Calculated properties

NiV₂Te₂O₁₀ [P1̄, no. 2], (1 0 1) slab, terminated by half a plane of Te over O | r2SCAN+U | outward displacement of the outermost Te atoms relative to the slab centre: -0.03 Å
β-B₂O₃ [Cmc2₁, no. 36], O self-interstitial (Oᵢ), Δμ at the growth limit of lowest defect ΔH_f | r2SCAN with HSE06 band edges | formation energy (E_F = E_g/2): 3.00 eV